Simulation summary

- As_Ga near the Al₂O₃/As-terminated In₀.₅Ga₀.₅As(001) interface, 5.4 Å into the In0.5Ga0.5As from interface 2, the lower As-terminated (001) face of In0.5Ga0.5As against Al2O3, at a site bonded to 4 As: HSE06 (remark: one site in one model; shallow levels aren't counted) thermodynamically stable charge state for E_F at the In₀.₅Ga₀.₅As valence band maximum 2 e, q (E_F at In₀.₅Ga₀.₅As CBM) 0.00 e
- Ga substituting for As near the pseudomorphic In₀.₅Ga₀.₅As/InP(001) interface, 9.6 Å into the In0.5Ga0.5As from interface 2, at a site bonded to 2 Ga + 2 In: HSE06 (remark: one site in one model; shallow levels aren't counted) thermodynamically stable charge state for E_F at the In₀.₅Ga₀.₅As valence band maximum 0.00 e, q (E_F at In₀.₅Ga₀.₅As CBM) -1 e